Simulation summary

We ran r²SCAN+rVV10 on the reaction Zr-O-H* + LaCp3 → Zr-O-La(C5H5)2* + CpH (next cycle's ligand exchange; following O-H* + ZrCl4 → O-ZrCl3* + HCl and then O-ZrCl3* + H2O → O-ZrCl2(OH)* + HCl and then O-ZrCl2(OH)* + H2O → O-ZrCl(OH)2* + HCl and then O-ZrCl(OH)2* + H2O → O-Zr(OH)3* + HCl; the grafted Zr is bonded to one O and one OH of the surface) on hydroxylated α-cristobalite SiO2(101) (single silanols, 4.9 OH/nm²) (1.63 nm² cell) (remark: not checked against measurements) and found that its E_ads before reaction (negative = bound) is -1.53 eV, its overall reaction energy ΔE (isolated reactants → isolated products) is -0.55 eV, its energy of reaction ΔE_r at the most favourable site studied (reactants and products both separated) is -0.80 eV, its energy of reaction with all products still adsorbed, relative to the isolated reactants is -1.43 eV and its gaseous product desorption energy is 0.88 eV.